Computed values

With r2SCAN, we obtain for RuSiTi [#46] a crystallographic density Dx of 6.95 g/cm^3, an energy above the lowest-energy combination of other phases of -14 meV per atom, an E_coh per atom of 6.14 eV atom⁻¹ and a DOS at the Fermi level of 0.31 per eV per atom.
Calculations on Bi3Ir [#204] with r2SCAN yield a crystallographic density Dx of 11.82 g/cm^3, an energy above the lowest-energy combination of other phases of -20 meV per atom, an E_coh per atom of 3.54 eV atom⁻¹ and a DOS at the Fermi level of 0.05 per eV per atom.
With r2SCAN+rVV10, we obtain for AsS2Te [#1] a crystallographic density Dx of 3.81 g/cm^3, an energy above the lowest-energy combination of other phases of 63 meV per atom and an E_coh per atom of 2.97 eV atom⁻¹.
With r2SCAN+rVV10, we obtain for As4S5 (tetraarsenic pentasulfide) [#4] a crystallographic density Dx of 3.28 g/cm^3, an energy above the lowest-energy combination of other phases of 51 meV per atom and an E_coh per atom of 3.19 eV atom⁻¹. Experiment gives As4S5 (uzonite, P21/m) a density of 3.41 g/cm³ (from X-ray cell).
With r2SCAN, we obtain for NbTe4Zr4 [#87] a crystallographic density Dx of 7.17 g/cm^3, an energy above the lowest-energy combination of other phases of -1 meV per atom, an E_coh per atom of 5.17 eV atom⁻¹ and a DOS at the Fermi level of 0.46 per eV per atom.
Calculations on F6Mg2Mn [#162] with r2SCAN+U yield a crystallographic density Dx of 3.49 g/cm^3 and an energy above the lowest-energy combination of other phases of 23 meV per atom.
Calculations on Li2ZnSnSe4 [Pc] with r2SCAN yield a crystallographic density Dx of 4.28 g/cm^3, an energy above the lowest-energy combination of other phases of -16 meV per atom and an E_coh per atom of 3.20 eV atom⁻¹. As measured, it has a density of 4.362 g/cm³ (monoclinic, calculated from X-ray cell).
Calculations on SrIn2Bi2 [P63/mmc] with r2SCAN+rVV10 yield a crystallographic density Dx of 6.87 g/cm^3, an energy above the lowest-energy combination of other phases of -15 meV per atom, an E_coh per atom of 2.94 eV atom⁻¹ and a DOS at the Fermi level of 0.03 per eV per atom.
With r2SCAN, we obtain for CaIn4Pd [#51] a crystallographic density Dx of 7.08 g/cm^3, an energy above the lowest-energy combination of other phases of 59 meV per atom, an E_coh per atom of 3.11 eV atom⁻¹ and a DOS at the Fermi level of 0.35 per eV per atom.
With r2SCAN+rVV10, we obtain for B2NiTi2 [#65] a crystallographic density Dx of 5.62 g/cm^3, an energy above the lowest-energy combination of other phases of 25 meV per atom, an E_coh per atom of 6.28 eV atom⁻¹ and a DOS at the Fermi level of 0.54 per eV per atom.
Calculations on Al5FeMn4 [#123] with r2SCAN yield a crystallographic density Dx of 4.99 g/cm^3, an energy above the lowest-energy combination of other phases of 12 meV per atom, an E_coh per atom of 3.85 eV atom⁻¹ and a DOS at the Fermi level of 0.46 per eV per atom.
With r2SCAN, we obtain for B2Ir3Sc [#189] a crystallographic density Dx of 13.88 g/cm^3, an energy above the lowest-energy combination of other phases of 56 meV per atom, an E_coh per atom of 6.96 eV atom⁻¹ and a DOS at the Fermi level of 0.14 per eV per atom.